Simulation summary

compound & symmetry & case & theory & result \\
\hline
ordered In0.5Al0.5Sb & No. 122 & under biaxial strain of +1% in the (001) plane & hybrid DFT (HSE06) & calculated minimum direct energy gap 1.089 eV \\
ordered Ag2Sb0.5As0.5 & No. 99 & - & PET-MAD-S 1.6 (machine-learned potential) & V/N 19.7 Å^3/atom \\